First-principles data

Within ωB97X-D3(BJ), the gas-phase protolysis Rh(EtCp)(chd) + HCl → Rh(chd)Cl + EtCpH (EtCpH: 1-ethylcyclopentadiene, chd: 1,3-cyclohexadiene) is found to have a Rh-C distance (reacting bond in the first reactant) of 2.21 Å, a Rh-C Mayer bond order (reacting bond in the first reactant) of 1.84, a Hirshfeld charge on the Rh in the first reactant of 0.33 e, a H-Cl distance (reacting bond in the second reactant) of 1.28 Å and a H-Cl Mayer bond order (reacting bond in the second reactant) of 0.99.

the gas-phase ligand exchange Rh(MeCp)(chd) + Al(CH3)3 → Rh(CH3)(chd) + Al(MeCp)(CH3)2 (chd: 1,3-cyclohexadiene) was studied in ωB97X-D3(BJ), where its Rh-C distance (new bond in the first product) equals 2.03 Å, its Rh-C Mayer bond order (new bond in the first product) equals 0.94, its Hirshfeld charge on the Rh in the first product equals 0.31 e, its Al-C distance (new bond in the second product) equals 2.25 Å, its Al-C Mayer bond order (new bond in the second product) equals 1.84 and its Hirshfeld charge on the Al in the second product equals 0.49 e.

Within ωB97X-D3(BJ), the product complex of the gas-phase protolysis Rh(EtCp)(chd) + HI → Rh(chd)I + EtCpH (singlet; EtCpH: 1-ethylcyclopentadiene, chd: 1,3-cyclohexadiene) is found to have a Rh-C distance (bond that the reaction breaks) of 2.14 Å, a Rh-C Mayer bond order (bond that the reaction breaks) of 1.98, a H-I distance (bond that the reaction breaks) of 2.73 Å, a H-I Mayer bond order (bond that the reaction breaks) of 0.00, a Rh-I distance (bond that the reaction forms) of 2.67 Å and a Rh-I Mayer bond order (bond that the reaction forms) of 0.76.

Within ωB97X-D3(BJ), the transition state of the gas-phase protolysis RhCp(CO)2 + CH3CH2OH → Rh(CH3CH2O)(CO)2 + CpH (on the singlet potential energy surface) is found to have a Rh-C distance (breaking bond) of 2.38 Å, a Rh-C Mayer bond order (breaking bond) of 0.62, a H-O distance (breaking bond) of 1.40 Å, a H-O Mayer bond order (breaking bond) of 0.24, a Rh-O distance (forming bond) of 2.03 Å and a Rh-O Mayer bond order (forming bond) of 0.47.